{"compound": "alpha-Ga2O3", "space_group": "R-3c", "system": "H on O's site", "method": "r2SCAN meta-GGA", "d_min(H–Ga), q = +1 [Å]": 1.85, "distance of the H atom from the lattice site, charge +1 [Å]": 0.27}
{"compound": "cubic gallium arsenide", "system": "H_As", "method": "HSE06 hybrid DFT", "d_min(H–Ga), q = +2 [Å]": 1.62, "distance of the H atom from the lattice site, charge +2 [Å]": 0.74, "d_min(H–Ga), q = 0 [Å]": 1.55, "distance of the H atom from the lattice site, charge 0 [Å]": 0.94, "d_min(H–Ga), q = -2 [Å]": 1.60, "distance of the H atom from the lattice site, charge -2 [Å]": 1.12}
{"compound": "zincblende gallium phosphide", "space_group": "F4̄3m, cubic", "system": "H_P", "method": "DD-RSH-CAM", "d_min(H–Ga), q = +2 [Å]": 1.67, "distance of the H atom from the lattice site, charge +2 [Å]": 0.62, "d_min(H–Ga), q = 0 [Å]": 1.57, "distance of the H atom from the lattice site, charge 0 [Å]": 0.95, "d_min(H–Ga), q = -1 [Å]": 1.77, "distance of the H atom from the lattice site, charge -1 [Å]": 1.14}